First-principles data

Q: What does DFT-HSE06 give for LaRh2SbAs (space group P4/nmm, no. 129)?
A: The calculated Eg is 0.0 eV.

Q: What does DFT-HSE06 give for the (110) surface of HfRuCoAl (space group F-43m) (4.3 Å film)?
A: The calculated Eg is 0.0 eV.

Q: What does DFT-HSE06 give for a (001)-oriented surface of ScPtGe (space group Pnma, no. 62) (3.7 Å slab)?
A: The calculated Eg is 0.0 eV.

Q: What does MS-B86bl give for a (010) slab of HfZr3Nb (ca. 14 Å thick, in the ordered crystal's own setting, outermost Zr sites occupied by Ta)?
A: The calculated Eg is 0.0 eV.

Task: estimate the HISS result for GaAl3P2Sb2 (space group Cm, no. 8).
Answer: calculated Eg 1.6 eV

Task: estimate the revTPSS result for CdAuIn (space group F-43m, no. 216).
Answer: calculated Eg 0.0 eV

Task: estimate the HISS result for a (010)-oriented surface of Sc6Au5Ga (space group Cmmm, no. 65) (21.4 Å slab).
Answer: calculated Eg 0.0 eV

Q: What does DFT-PBEsol give for Fe2Pt2Pd5 (space group C2/m)?
A: The calculated Eg is 0.0 eV.

Q: What does HSEsol give for MgZn2Al2 (space group I4/mmm, no. 139)?
A: The calculated Eg is 0.0 eV.

Task: estimate the DFT-HSE06 result for the (110) surface of MgHfCuZn (space group F-43m) (9.0 Å film).
Answer: calculated Eg 0.0 eV

Q: What does HISS give for a (110)-oriented surface of SrAuBiSe3 (space group P21/m, no. 11) (10.8 Å slab)?
A: The calculated Eg is 1.2 eV.

Task: estimate the DFT-HSE06 result for a (111) film of CeO2 (about 9 Å thick).
Answer: calculated Eg 3.6 eV

Q: What does HISS+SOC give for the (001) surface of Rb2SbF5 (space group Cmcm) (10.2 Å film)?
A: The calculated Eg is 6.1 eV.

Q: What does DFT-HSE06 give for AuAsTe (space group Cm, no. 8)?
A: The calculated Eg is 0.0 eV.

Q: What does DFT-HSE06 give for the (10-10) surface of TaCo (space group P63/mmc) (12.9 Å film)?
A: The calculated Eg is 0.0 eV.

Task: estimate the HISS result for a (10-10)-oriented surface of Ti2CoGa3 (space group P63/mmc, no. 194) (8.7 Å slab).
Answer: calculated Eg 0.0 eV